Computed values

r2SCAN ΔSCF on r2SCAN+rVV10 geometries run on bare Mo(110) slab, surface Mo atom (bonded to H and 10 Mo; level with the adsorbate-free surface's top heavy atom; one of 2 alike) beside the adsorbed product of the step Me* → CH2* + H* (earlier: Me is adsorbed alone), coverage 0.89 × 10¹⁴ cm⁻² (remark: the product may have lower forms) finished: Mo 3d5/2 binding energy (referenced to the Fermi level, calibrated to one measured line) = 227.74 eV, ΔBE(Mo 3d5/2) vs. the substrate peak = -0.15 eV, initial-state component of the Mo 3d5/2 binding energy shift with respect to the substrate line = -0.06 eV, final-state term of ΔE_B(Mo 3d5/2) relative to the substrate peak = -0.09 eV